First-principles data

| compound | space group | case | theory | remark | result |
|---|---|---|---|---|---|
| PdPtGeSi | Pm | under biaxial strain of -4.5% in the (100) plane | PET-MAD-S 1.6 (machine-learned potential) | - | E_strain 43.09 meV/atom; average in-plane stress (tensile positive) -10.05 GPa |
| InGaO3 | R-3 | under biaxial strain of +2% in the (0001) plane | SevenNet-l3i5+D3(BJ) (machine-learned potential) | - | E_strain 9.796 meV/atom; average in-plane stress (tensile positive) 6.746 GPa |
| Rb4NCl | C2/m | biaxially strained by -3.6% in the (001) plane, cell otherwise fixed | PBEsol | - | E_strain 4.592 meV/atom; average in-plane stress (tensile positive) -0.456 GPa |
| InS | P-6m2 | -1.5% biaxial strain in the (0001) plane | PBE+D3(BJ) | - | E_strain 4.030 meV/atom; average in-plane stress (tensile positive) -1.466 GPa |
| ordered Ge0.25Si0.75 | Pmc21 | strained +6.75% in shear between [001] and [100] | Tersoff (force field) | - | E_strain 14.02 meV/atom; shearing stress 3.186 GPa |
| B8N7P | Pm | +0.8% axial strain in the [010] direction | PBEsol | - | E_strain 0.877 meV/atom; σ_uniaxial (tensile > 0) 5.717 GPa |
| RbBr | Pm-3m | strained +6.75% in shear between [001] and [110] | r2SCAN | - | E_strain 3.934 meV/atom; shearing stress 0.537 GPa |
| HgZn3Se2Te2 | Pmm2 | +1% biaxial strain in the (001) plane | PET-OMat-S (machine-learned potential) | - | E_strain 0.968 meV/atom; average in-plane stress (tensile positive) 0.547 GPa |
| ordered BaZr0.5Ti0.5O3 | P4/mmm | biaxially strained by -2.4% in the (100) plane, cell otherwise fixed | PBEsol | - | E_strain 21.92 meV/atom; average in-plane stress (tensile positive) -11.21 GPa |
| Cs2TaNbO6 | Pmm2 | -2.4% biaxial strain in the (001) plane | WC | - | E_strain 11.53 meV/atom; average in-plane stress (tensile positive) -4.420 GPa |
| 2H-WSe2 | - | -4.5% axial strain in the [0001] direction | LDA | - | E_strain 8.882 meV/atom; σ_uniaxial (tensile > 0) -3.681 GPa |
| Ge2Bi2Te5 | Cm | biaxially strained by +2% in the (010) plane, cell otherwise fixed | PET-OMAD-S (machine-learned potential) | - | E_strain 5.541 meV/atom; average in-plane stress (tensile positive) 1.346 GPa |
| ordered Ga0.125Al0.875P | R3m | under biaxial strain of +1% in the (11-20) plane | PET-MAD-S 1.6+D3(BJ) (machine-learned potential) | - | E_strain 2.247 meV/atom; average in-plane stress (tensile positive) 1.740 GPa |
| ordered Hf0.5Zr0.5O2 | P-4m2 | under biaxial strain of -1% in the (001) plane | PBEsol | - | E_strain 4.397 meV/atom; average in-plane stress (tensile positive) -6.111 GPa |
| hexagonal La2O3 | - | +1.5% axial strain in the [1-100] direction | PBEsol | - | E_strain 0.956 meV/atom; σ_uniaxial (tensile > 0) 1.342 GPa |
| ScZrVMn | Pmmm | strained +6.75% in shear between [100] and [010] | SevenNet-l3i5 (machine-learned potential) | not the ground state | E_strain 5.330 meV/atom; shearing stress 1.474 GPa |
| ordered ZnS0.5Se0.5 | P3m1 | under biaxial strain of -2.4% in the (0001) plane | SevenNet-0 (machine-learned potential) | - | E_strain 9.761 meV/atom; average in-plane stress (tensile positive) -3.036 GPa |
| Ti4NbN5 | C2/m | -1% axial strain in the [100] direction | GFN1-xTB (tight binding) | - | E_strain 0.805 meV/atom; σ_uniaxial (tensile > 0) -3.025 GPa |
| CuSnO2 | - | nanosheet, +2% uniaxial strain along the shortest lattice vector, other dimensions fixed | PBE+D3(BJ)+U | - | E_strain 2.639 meV/atom; uniaxial stress (tension positive) 1.257 N/m |
| 4H-Ge | - | under biaxial strain of -1% in the (0001) plane | PBE | - | E_strain 2.362 meV/atom; average in-plane stress (tensile positive) -1.562 GPa |
| WMoS4 | - | sheet, +0.8% uniaxial strain along a shortest lattice vector | Stillinger-Weber (force field) | - | E_strain 0.614 meV/atom; uniaxial stress (tension positive) 0.867 N/m |
| CsCl-type TaMo | - | under biaxial strain of +1.5% in the (111) plane | EAM (force field) | - | E_strain 8.608 meV/atom; average in-plane stress (tensile positive) 5.454 GPa |
| kyanite (Al2SiO5) | P-1 | +3% uniaxial strain along [001] | rigid-ion Morse (force field) | - | E_strain 6.443 meV/atom; σ_uniaxial (tensile > 0) 7.420 GPa |
| ordered W0.5Mo0.5N | Pmm2 | under biaxial strain of +4.5% in the (010) plane | PBEsol | doubtful: it includes the strain energy of another functional's geometry | E_strain 111.5 meV/atom |